Calculated properties

formula & system & functional & remark & result \\
\hline
adsorbed CHCO on Rh(111) & - & rev-vdW-DF2 & - & Bader charge on the adsorbate (net) -0.32 e; adsorbate-induced work function change, one adsorbate per 1.01 nm² 0.22 eV; highest adsorbate normal-mode frequency (harmonic approximation) 2968 cm-1 \\
SiMe2(NMe2)2 adsorbed on bare rutile SnO2(110) & non-dissociative adsorption, θ = 0.78 nm⁻² & r²SCAN+rVV10 & at best metastable, as a reacted form is lower in r2SCAN+rVV10 & Bader charge on the adsorbate (net, positive for electron loss) 0.30 e; change in vacuum level on adsorption -1.75 eV \\
GeH$_4$ precursor or reactant on an unpassivated α-Al$_2$O$_3$(0001) surface & non-dissociative adsorption, θ = 0.73 nm⁻² & r²SCAN+rVV10 & - & Bader charge on the adsorbate (net, positive for electron loss) 0.01 e; change in vacuum level on adsorption -0.33 eV \\
CO on 1 ML fcc-site H preadsorbed on Ru(0001) & non-dissociative adsorption, θ = 0.99 nm⁻² & r²SCAN+rVV10 & - & Bader charge on the adsorbate (net, positive for electron loss) -0.13 e; Φ(with adsorbate) − Φ(without adsorbate) 0.11 eV \\
SiF$_2$N(CH$_3$)$_2$ on the Co/Si-terminated (100) surface of CoSi & - & rev-vdW-DF2 & - & Bader charge on the adsorbate (net) -0.21 e; adsorbate-induced work function change, one adsorbate per 1.17 nm² -0.17 eV; highest adsorbate normal-mode frequency (harmonic approximation) 3034 cm-1 \\
RuO$_4$ adsorbed on the α-quartz SiO$_2$ (0001) surface (9.7 geminal silanols nm⁻²) & non-dissociative adsorption, θ = 0.70 nm⁻² & r²SCAN+rVV10 & - & Bader charge on the adsorbate (net, positive for electron loss) -0.02 e; change in vacuum level on adsorption 0.00 eV \\
surface-bound COH on aluminum-terminated RuAl(100) & - & rev-vdW-DF2 & - & Bader charge on the adsorbate (net) -1.94 e; adsorbate-induced work function change, one adsorbate per 1.07 nm² -0.03 eV; highest adsorbate normal-mode frequency (harmonic approximation) 3600 cm-1 \\
HF/Mo(110), clean surface & non-dissociative adsorption, θ = 0.89 nm⁻² & r²SCAN+rVV10 & at best metastable, as a reacted form is lower in r2SCAN+rVV10 & Bader charge on the adsorbate (net, positive for electron loss) -0.11 e; Φ(with adsorbate) − Φ(without adsorbate) -0.02 eV \\